HfZr2Ni3Al3 in Amm2 by DFT-LDA (remark: doubtful: it includes the strain energy of another functional's geometry) → mixing enthalpy with respect to P-62m ZrNiAl and P-62m HfNiAl 0.269 meV/atom